Task: estimate the vdW-DF2 result for Ti_Y (site 2 of 4) in NiPdY6 in Pmc2_1 (substitution level 1/24) (remark: doubtful: it includes the strain energy of another functional's geometry).
Answer: energy of substitution 1.14 eV

Q: What does DFT-HSE06 give for a neutral Na vacancy in Na3Ca3AlSb4 in P63mc (44-atom cell) (remark: doubtful)?
A: The total magnetization of the cell is 0.500 μ_B and the largest on-site spin moment is 0.032 μ_B.